ordered LiGaSe0.5Te1.5 (#5) | HSE06 hybrid DFT | calculated VBM–CBM gap 2.63 eV